Computed values

compound; case; functional; remark; solute-induced increase in specific grain boundary resistance [fΩ m²]; RA product [fΩ m²]; mean probability of electron backscattering at the interface [%]; Landauer conductance per unit area [×10¹⁵ S/m²]
Ta impurity in a Σ13 [001](510) symmetric tilt boundary of BCC Mo; on Mo sites, solute coverage 3.95 atoms/nm²; PBEsol + Landauer transport; "the same calculation in r2SCAN missed its lab check on pure metals' clean boundaries; may not be converged"; 0.012; 0.572; 42.1; 0.7366